Calculated properties

GaOZr3 (Cmcm), (130) surface plane, outermost layer Ga, subsurface Zr by DFT (r2SCAN) -> surface energy γ 1.57 J m-2
Ni2O7V2 (C2/m), (110) surface plane, outermost layer O, subsurface O and Ni by r²SCAN+U -> Δz of surface O (positive away from the slab center) 0.08 Å
HgTe3Zn2 (Cc), (101) surface plane, outermost layer Te, subsurface HgZn2Te, from the bulk band edges by hybrid DFT (HSE06) -> electron affinity 4.03 eV
ordered ZnTe0.5Se0.5 (P-4m2), point defect Va_Te, under the most favorable growth conditions for the defect by r²SCAN+rVV10 with HSE06 band edges -> formation energy at the VBM for charge state +2 0.45 eV, formation energy at the VBM for charge state +1 1.66 eV, formation energy at the VBM for charge state 0 2.03 eV, formation energy at the VBM for charge state -1 3.73 eV, formation energy at the VBM for charge state -2 5.04 eV
As2Cr3O2Sr2 (I4/mmm), (114) surface plane, outermost layer SrAs, subsurface Cr2O2 by DFT (r2SCAN) -> workfunction 3.39 eV
MoO4Ta (Cmmm), (111) surface plane, outermost layer 2 O, subsurface TaMo, from the bulk band edges by r²SCAN+U -> ionization energy 5.39 eV
Cu2CdSnTe4 (I-42m), Cr on Sn's site by r²SCAN+rVV10 with HSE06 band edges -> number of unpaired electrons in the 0 charge state 2, number of unpaired electrons in the -1 charge state 3
Fe2O5Sr3 (Immm), (001) surface plane, outermost layer O, subsurface Sr by r²SCAN+U -> m_loc of the uppermost Fe sites 3.36 μ_B
H6MgSr2 (P-3m1), point defect Li_Mg by DD-RSH-CAM -> (+1/-1) thermodynamic transition level above the valence band edge 2.02 eV, (+1/-1) thermodynamic transition level below the conduction band edge 2.55 eV
BiPbPd2 (Cm), (110) surface plane, outermost layer Bi, subsurface Pd and, on the other side, outermost layer Pd, subsurface Pb by DFT (r2SCAN) -> mean surface energy γ 0.61 J m-2, average tensile surface stress (τ11 + τ22)/2 1.5 N/m
BeCd3S4 (I-42m), point defect Li_Cd, Wyckoff site 2a, x = 0, y = 0, z = 0 by r²SCAN with HSE06 band edges -> PL FWHM (300 K, electron capture, initial charge 0) 0.43 eV
Cu3NbO16P4 (Pm), (100) surface plane, outermost layer O, subsurface 2 O, O and P and, on the other side, outermost layer 2 O, subsurface O and Cu by DFT (r2SCAN) -> mean surface energy γ 0.36 J m-2, average tensile surface stress (τ11 + τ22)/2 0.3 N/m